DFT results

DFT-r2SCAN run on SrNbTeO6 in P-31c finished: bulk resistivity times mean free path along the axis where the product is largest = 592 ×10⁻¹⁶ Ω m²
DFT-r2SCAN run on monoclinic Fe2Pd8In in C2/m, monoclinic finished: bulk resistivity times mean free path along the axis where the product is largest = 16.0 ×10⁻¹⁶ Ω m², charge-current spin polarization Pj = 60 %
r2SCAN+rVV10 run on monoclinic Y3Se4 in C2/m, monoclinic finished: bulk resistivity times mean free path along the axis where the product is largest = 243 ×10⁻¹⁶ Ω m²
r2SCAN+U run on NiCr3(PO4)6 in P1 finished: bulk resistivity times mean free path along the axis where the product is largest = 344 ×10⁻¹⁶ Ω m², charge-current spin polarization Pj = 100 %
r2SCAN+U run on monoclinic AgMn3O8 in C2/m, monoclinic finished: bulk resistivity times mean free path along the axis where the product is largest = 242 ×10⁻¹⁶ Ω m², charge-current spin polarization Pj = 100 %
DFT-r2SCAN run on orthorhombic CaMg2Zn10 in Fmmm, orthorhombic finished: bulk resistivity times mean free path along the axis where the product is largest = 15.0 ×10⁻¹⁶ Ω m²
DFT-r2SCAN run on orthorhombic Zr3Co in Cmcm, orthorhombic finished: bulk resistivity times mean free path along the axis where the product is largest = 39.8 ×10⁻¹⁶ Ω m²
DFT-r2SCAN run on orthorhombic SrNi2Si2 in Fddd, orthorhombic finished: bulk resistivity times mean free path along the axis where the product is largest = 17.3 ×10⁻¹⁶ Ω m²
DFT-r2SCAN run on Ca2Zn4AlSi3 in P-4m2 finished: bulk resistivity times mean free path along the axis where the product is largest = 103 ×10⁻¹⁶ Ω m²
r2SCAN+rVV10 run on hexagonal TaNbSe4 in P-6m2, hexagonal finished: bulk resistivity times mean free path along the axis where the product is largest = 117 ×10⁻¹⁶ Ω m², charge-current spin polarization Pj = 16 %
DFT-r2SCAN run on Zr2IrPt in Amm2 finished: bulk resistivity times mean free path along the axis where the product is largest = 15.4 ×10⁻¹⁶ Ω m²
DFT-r2SCAN run on orthorhombic La2Cu3In in Fmmm, orthorhombic finished: bulk resistivity times mean free path along the axis where the product is largest = 26.1 ×10⁻¹⁶ Ω m²
DFT-r2SCAN run on monoclinic Ag6Au3In2 in C2/m, monoclinic finished: bulk resistivity times mean free path along the axis where the product is largest = 13.3 ×10⁻¹⁶ Ω m²
DFT-r2SCAN run on tetragonal TiPd2Cu in P4/mmm, tetragonal finished: bulk resistivity times mean free path along the axis where the product is largest = 20.5 ×10⁻¹⁶ Ω m²
DFT-r2SCAN run on tetragonal Cu9Au2Ge in P4/mmm, tetragonal finished: bulk resistivity times mean free path along the axis where the product is largest = 9.25 ×10⁻¹⁶ Ω m²
DFT-r2SCAN run on tetragonal Zr4VNi4P4 in I4/m, tetragonal finished: bulk resistivity times mean free path along the axis where the product is largest = 20.9 ×10⁻¹⁶ Ω m²
DFT-r2SCAN run on MnNiAu in Imm2 finished: bulk resistivity times mean free path along the axis where the product is largest = 39.0 ×10⁻¹⁶ Ω m²
DFT-r2SCAN run on Ba8RhPd2In in P2/m finished: bulk resistivity times mean free path along the axis where the product is largest = 79.8 ×10⁻¹⁶ Ω m², charge-current spin polarization Pj = -6 %
DFT-r2SCAN run on tetragonal ErMn2Ge2 in I4/mmm, tetragonal finished: bulk resistivity times mean free path along the axis where the product is largest = 36.6 ×10⁻¹⁶ Ω m²
DFT-r2SCAN run on orthorhombic BaNi2Si in Pmmn, orthorhombic finished: bulk resistivity times mean free path along the axis where the product is largest = 89.8 ×10⁻¹⁶ Ω m²
DFT-r2SCAN run on hexagonal PtZnIn in P-62m, hexagonal finished: bulk resistivity times mean free path along the axis where the product is largest = 15.3 ×10⁻¹⁶ Ω m²
DFT-r2SCAN run on MgTiPt in P-3m1 finished: bulk resistivity times mean free path along the axis where the product is largest = 28.9 ×10⁻¹⁶ Ω m²
DFT-r2SCAN run on orthorhombic Ba2YCu3O7 (yttrium barium copper oxide) in Pmmm, orthorhombic finished: bulk resistivity times mean free path along the axis where the product is largest = 652 ×10⁻¹⁶ Ω m²
DFT-r2SCAN run on Ca2AgIn in Pmma finished: bulk resistivity times mean free path along the axis where the product is largest = 15.2 ×10⁻¹⁶ Ω m²
DFT-r2SCAN run on trigonal NbWFe4 in P-3m1, trigonal finished: bulk resistivity times mean free path along the axis where the product is largest = 21.3 ×10⁻¹⁶ Ω m², charge-current spin polarization Pj = 3 %
r2SCAN+rVV10 run on diyttrium carbide electride in R-3m, rhombohedral finished: bulk resistivity times mean free path along the axis where the product is largest = 64.2 ×10⁻¹⁶ Ω m², charge-current spin polarization Pj = -13 %
DFT-r2SCAN run on hexagonal Cu4AuZn in P6/mmm, hexagonal finished: bulk resistivity times mean free path along the axis where the product is largest = 8.49 ×10⁻¹⁶ Ω m²
DFT-r2SCAN run on orthorhombic Ca3Rh4Ge4 in Immm, orthorhombic finished: bulk resistivity times mean free path along the axis where the product is largest = 40.2 ×10⁻¹⁶ Ω m²
DFT-r2SCAN run on tetragonal Hf2AgZn in P4mm, tetragonal finished: bulk resistivity times mean free path along the axis where the product is largest = 28.9 ×10⁻¹⁶ Ω m²
DFT-r2SCAN run on Rh2InSi in P4/mmm finished: bulk resistivity times mean free path along the axis where the product is largest = 17.1 ×10⁻¹⁶ Ω m²
DFT-r2SCAN run on orthorhombic CaPtGa2Al in Imm2, orthorhombic finished: bulk resistivity times mean free path along the axis where the product is largest = 13.4 ×10⁻¹⁶ Ω m²
DFT-r2SCAN run on tetragonal Sr2MgPd3Al4 in P-4m2, tetragonal finished: bulk resistivity times mean free path along the axis where the product is largest = 23.0 ×10⁻¹⁶ Ω m²